First-principles data

compound, system, functional, remark, result
bare tungsten(110), "reaction Hf(NMe2)4 → C8H23HfN4* + H* (by C-H scission; Hf(NMe2)4 = tetrakis(dimethylamido)hafnium) at a full inhibitor layer of methanethiol (bound by MeSH → CH3S* + ½ H2; 8.1 per nm²), less one molecule per cell,, 10 Pa gas pressure, 1.48 nm² cell", transition-state theory on r²SCAN+rVV10, not checked against measurements; an unconfirmed saddle; the reference layer relaxed to a lower form; with estimated vibrations, "Arrhenius activation energy for reaction from the adsorbed state (250 °C) 2.46 eV; log10(A / s⁻¹) for the reaction from the adsorbed state at 250 °C 8.5; log10 of the first-order rate constant for reaction of the adsorbed species, in s⁻¹, at 250 °C -15.1; log10 of the reaction probability per impingement at T = 250 °C -27.4"
amorphous Al₂O₃ with 7.2×10¹⁴ OH/cm², "reaction C3H7O* + H2 → iPrOH + H* at a full inhibitor layer of isopropanol (bound by iPrOH + OH* → C3H7O* + H2O; 3.6 per nm²), 10 Pa gas pressure, 1.11 nm² cell", transition-state theory on ωB97M-V//r²SCAN+rVV10, r2SCAN+rVV10 missed its lab check on layers' densities and losses; one patch of a glass that a learned potential made; the slab has a lower form, "Arrhenius activation energy for reaction from the adsorbed state (250 °C) 1.83 eV; log10 of the first-order rate constant for reaction of the adsorbed species, in s⁻¹, at 250 °C -5.9; lg(k_rev/s⁻¹), T = 250 °C 12.3; activation energy from the local Arrhenius slope for gaseous product desorption at 250 °C 0.83 eV; log10[k_des(product) (s⁻¹)] at 250 °C 10.1; log10 of the reaction probability per impingement at T = 250 °C -21.6"
bare copper(111), "reaction Ru(dmbd)(CO)3 → Ru(dmbd)(CO)2* + CO* (Ru(dmbd)(CO)3 = tricarbonyl(2,3-dimethylbutadiene)ruthenium) at a full inhibitor layer of 3-hexyne (bound by hexyne → C6H9* + ½ H2; 2.7 per nm²), 10 Pa gas pressure, 1.48 nm² cell", transition-state theory on r²SCAN+rVV10, not checked against measurements; with estimated vibrations, "Arrhenius activation energy for reaction from the adsorbed state (250 °C) 1.91 eV; log10(A / s⁻¹) for the reaction from the adsorbed state at 250 °C 11.1; log10 of the first-order rate constant for reaction of the adsorbed species, in s⁻¹, at 250 °C -7.3; lg(k_rev/s⁻¹), T = 250 °C 2.5; log₁₀ of the forward reaction rate per surface site (s⁻¹) at 250 °C, back reaction ignored -16.6"
amorphous Si₃N₄ with surface densities of 4.3 NH₂ and 4.3 NH per nm², "reaction [C5H7O2]* + TiCl4 → Cl* + [C5H7O2]TiCl3 at a full inhibitor layer of acetylacetone (enol) (bound by Hacac + NH2* → C5H7O2* + NH3; 3.4 per nm²), 10 Pa gas pressure, 1.16 nm² cell", transition-state theory on optB88-vdW//r²SCAN+rVV10, not checked against measurements; a higher saddle may lie on the way; its edge-sharing tetrahedra may be unusually reactive; one patch of a glass that a learned potential made; the slab has a lower form; with estimated vibrations, "Arrhenius activation energy for reaction from the adsorbed state (250 °C) 3.43 eV; log10 of the first-order rate constant for reaction of the adsorbed species, in s⁻¹, at 250 °C -19.9; lg(k_rev/s⁻¹), T = 250 °C -22.1; log10 of the reaction probability per impingement at T = 250 °C -27.5"
hydroxylated m-ZrO₂(-111) with 4.5 bridging OH/nm², "reaction HfCpCl3 → Hf(C5H5)Cl2* + Cl* (HfCpCl3 = trichloro(cyclopentadienyl)hafnium), 10 Pa gas pressure, 1.33 nm² cell", transition-state theory on ωB97M-V//r²SCAN+rVV10, r2SCAN+rVV10 missed its lab check on sticking probabilities; includes a rearrangement of the surface, "Arrhenius activation energy for reaction from the adsorbed state (250 °C) 0.82 eV; log10 of the first-order rate constant for reaction of the adsorbed species, in s⁻¹, at 250 °C 4.4; log₁₀ of the forward reaction rate per surface site (s⁻¹) at 250 °C, back reaction ignored 3.9"
amorphous SiO₂ with 4.1×10¹⁴ OH/cm², "reaction O-H* + Mo(C6H6)2 → O-Mo(C6H6)(C6H6·H)* at a full inhibitor layer of (dimethylamino)trimethylsilane (bound by SiMe3(NMe2) + H* → SiC3H9* + C2H7N; 2.8 per nm²), less one molecule per cell,, 10 Pa gas pressure, 1.45 nm² cell", transition-state theory on ωB97M-V//r²SCAN+rVV10, not checked against measurements; one patch of a glass that a learned potential made; the slab has a lower form; with estimated vibrations, "Arrhenius activation energy for reaction from the adsorbed state (250 °C) 2.48 eV; log10 of the first-order rate constant for reaction of the adsorbed species, in s⁻¹, at 250 °C -11.9; lg(k_rev/s⁻¹), T = 250 °C -2.9"
amorphous TiO₂ with 4.1×10¹⁴ OH/cm², "reaction [C2H5O]* + Ru(tmm)(CO)3 → [C2H5O]Ru(tmm)(CO)2* + CO (Ru(tmm)(CO)3 = tricarbonyl(trimethylenemethane)ruthenium) at a full inhibitor layer of ethanol (bound by EtOH + OH* → C2H5O* + H2O; 4.1 per nm²), 10 Pa gas pressure, 1.46 nm² cell", transition-state theory on r²SCAN+rVV10, not checked against measurements; an unconfirmed saddle; one patch of a glass that a learned potential made; with estimated vibrations, "Arrhenius activation energy for reaction from the adsorbed state (250 °C) 1.69 eV; log10(A / s⁻¹) for the reaction from the adsorbed state at 250 °C 12.7; log10 of the first-order rate constant for reaction of the adsorbed species, in s⁻¹, at 250 °C -3.5; lg(k_rev/s⁻¹), T = 250 °C 9.6; log10 of the reaction probability per impingement at T = 250 °C -15.4"
bare Mo(110), "reaction HfCp(OMe)3 → C8H13HfO3* + H* (by C-H scission; HfCp(OMe)3 = (cyclopentadienyl)trimethoxohafnium), 1.12 nm² cell, gas at 10 Pa", transition-state theory on rev-vdW-DF2//r²SCAN+rVV10, this method missed its lab check on sticking probabilities, "Arrhenius activation energy for reaction from the adsorbed state (250 °C) 0.18 eV; log10 of the first-order rate constant for reaction of the adsorbed species, in s⁻¹, at 250 °C 10.7; lg(k_rev/s⁻¹), T = 250 °C 5.5; log10 of the reaction probability per impingement at T = 250 °C 0.0"